Simulation summary

Calculations on the reaction SiCl2I* → SiClI* + Cl* on Ni/Si-terminated NiSi(111) with harmonic transition-state theory on rev-vdW-DF2 (remark: this method missed its lab check on barriers) yield a log10 of the forward rate coefficient in s⁻¹ at 200 °C of 10.4, a log10 of the forward rate coefficient in s⁻¹ at 300 °C of 10.8 and a log10 of the forward rate coefficient in s⁻¹ at 400 °C of 11.0.